Calculated properties

Q: What does PBEsol give for Pt2InTe3 (P-3m1)?
A: The volume per atom is 24 A^3/atom.

Task: estimate the SOGGA result for AlGaInBSb4 (I-4) (remark: doubtful: it includes the strain energy of another functional's geometry).
Answer: formation enthalpy 0.1 eV/atom

Q: What does PET-OMAD-S (machine-learned potential) give for PbMgSSe (P-4m2)?
A: The wavenumber of the lowest-lying optical phonon at the Brillouin zone centre (negative if imaginary) is -56.16 cm-1.

Task: estimate the HSE12s result for Be2Cd2STe3 (Pmm2) (on the lattice of Be2Hg2STe3).
Answer: theoretical Eg^dir 1.902 eV